{"formula": "SiO₂ on (001)-oriented Si₀.₇₅Ge₀.₂₅ strained to match the silicon lattice", "case": "O atom (bonded to 2 Si at 1.61 to 1.67 Å with an angle of 137°; 2.8 Å from the defect's centre; 0.7 Å into the amorphous SiO2 from the interface) at interstitial H (charge -1; 3.3 Å into the amorphous SiO2 from the interface) in a stack", "xc": "HSE06 ΔSCF", "remark": "atoms' shifts narrowly missed their lab check; one small model of the interface; the alloy is an ordered stand-in; a bond of the stack has broken", "core-level O 1s binding-energy shift (relative to the same atom without the defect) [eV]": -0.51}
{"formula": "C on O's site in a stack of amorphous HfO2 between Ti3AlC(001) electrodes", "case": "in the electrode's outer plane at interface 1, at a site bonded to 1 Al + 2 Hf, 7.2×10¹³ per cm²", "xc": "LAK", "remark": "one site in one model; the defect moves or rebonds away from this site; includes a wider rearrangement of the stack; another form of the defect shifts it differently; the oxide holds a little charge at the Fermi level; only its sign was checked against measurements", "shift of the electron barrier (positive if the effective work function rises) [eV]": 0.15}